Calculated properties

Sr₄La₅In₅Ta₂O₂₄ (No. 2), (11̄1) facet; r²SCAN; specific surface energy 1.1 J m-2